## SrNiSiN (P4/nmm, no. 129), (100) facet, 7.5-Å-thick slab
HSE results
remark: doubtful: it includes the strain energy of another functional's geometry
surface energy γ: 1.22 J/m2

## In2SbBi (I-42d, no. 122), neutral indium on the bismuth site (InBi), relative to the pure elements, supercell of 32 atoms
PET-OMat-S (machine-learned potential) results
E_f: 0.83 eV

## SrCa3Rh (P-1), neutral Rh vacancy, 30-atom cell, from the pure elements
r²SCAN+SOC results
remark: doubtful: it includes the strain energy of another functional's geometry
E_f: 1.39 eV

## RhPt (P4/nmm, no. 129), (101) facet, 10.2-Å-thick slab
r²SCAN+SOC results
remark: doubtful
near-Fermi-level density of states (DOS, window half-width ≈ 0.2 eV): 1.557 states/eV per atom

## Sc4SnGeO4 (Cmmm)
GGA-PBEsol results
remark: doubtful: the cell and its end members may not have kept one structure
E_mix (ref. Sc2SnO2 and Sc2GeO2, both I4/mmm): 2.070 meV atom⁻¹

## ZnBi2O6 (P-31m), (11-20) surface, 10.9 Å film
vdW-DF2 results
remark: doubtful: it includes the strain energy of another functional's geometry
surface energy γ: 0.78 J/m2

## ordered In2.5Ga0.5S4 (I-4, no. 82), neutral sulfur monovacancy (VS) (next to 1 Ga and 3 In), calculated in a cell of 28 atoms
HSE results
near-Fermi-level density of states (DOS, window half-width ≈ 0.4 eV): 0.126 states/eV per atom

## ZrIrPtZn (I-4m2), (100) surface, 4.1 Å film
BLYP results
remark: doubtful: it includes the strain energy of another functional's geometry
surface energy γ: 1.58 J/m2

## BaAu2Sn (P63/mmc), Cu substituting for Au, 6.25% Cu
r²SCAN+SOC results
near-Fermi-level density of states (DOS, window half-width ≈ 0.4 eV): 0.448 states/eV per atom

## CaTl3 (Pm-3m, no. 221), (311) facet, 8.6-Å-thick slab
r²SCAN results
average nearest-neighbor distance: 3.084 Å
geometric slab thickness excluding atomic radii: 6.297 Å
min. internuclear distance: 3.020 Å

## stannite Cu2ZnSiTe4, chromium atom occupying a zinc lattice site (CrZn), 1/4 substitution
BEEF-vdW results
total spin moment per cell: 3.997 Bohr magnetons
maximum local spin moment: 3.729 Bohr magnetons

## B3PAsSb (Cm, no. 8), (010) facet, 8.5-Å-thick slab
r²SCAN results
average nearest-neighbor distance: 2.002 Å
geometric slab thickness excluding atomic radii: 7.501 Å
min. internuclear distance: 1.901 Å

## Zr2AgAl2 (P4/mbm), (100) surface, 13.2 Å film
r²SCAN results
near-Fermi-level density of states (DOS, window half-width ≈ 0.2 eV): 0.541 states/eV per atom

## LiH3NI (P21, no. 4), neutral hydrogen monovacancy (VH) (site 2 of 3), relative to the pure elements, supercell of 48 atoms
DFT-LDA results
remark: doubtful: it includes the strain energy of another functional's geometry
E_f: 3.09 eV

## Pt5Se9Te (P1), neutral Se vacancy (site 2 of 9), 30-atom cell
r²SCAN+rVV10 results
near-Fermi-level density of states (DOS, window half-width ≈ 0.4 eV): 0.265 states/eV per atom

## VCrRuGa (F-43m), (110) surface, 8.4 Å film
SCAN+rVV10 results
remark: doubtful
work function Φ: 4.85 eV

## Sr2Ca2SbBiO (I4mm), (100) surface, 4.8 Å film
vdW-DF3-opt2 results
remark: doubtful: it includes the strain energy of another functional's geometry
surface energy γ: 0.83 J/m2

## LaIr4Se8 (R-3m, no. 166)
r²SCAN results
lattice parameter a: 7.583 Å
length of lattice vector c: 18.59 Å

## InGaAl2N4 (I-42m, no. 121), magnesium atom occupying an aluminum lattice site (MgAl), 1/8 substitution
r²SCAN+D3(BJ) results
calculated largest energy gap near the Fermi level: 2.261 eV
calculated HOMO-LUMO gap: 0.000 eV

## delafossite copper indium oxide (R-3m, no. 166), silicon atom occupying an oxygen lattice site (SiO), 1/26 substitution
GGA-PBEsol results
total spin moment per cell: 2 Bohr magnetons
maximum local spin moment: 0.256 Bohr magnetons

## VPdTe4, sheet
r²SCAN results
remark: doubtful
work function Φ: 4.74 eV

## Pt4Cu5Al (P-1, no. 2)
EAM (force field) results
Hill shear modulus: 43.02 GPa
Hill-averaged Young's modulus: 118.6 GPa
Poisson's ratio (Hill): 0.379
speed of sound (longitudinal, polycrystalline): 3.897 km/s
polycrystalline shear wave velocity: 1.722 km/s
θD from the mean sound velocity: 246.9 K

## Mg3La4Y (P4/mmm, no. 123), (110) facet, 13.6-Å-thick slab
vdW-DF-cx results
near-Fermi-level density of states (DOS, window half-width ≈ 0.2 eV): 1.306 states/eV per atom

## Cd3Zn3S5Se (P1), neutral Se interstitial, 24-atom cell
r²SCAN results
maximum atomic displacement in the host lattice: 1.234 Å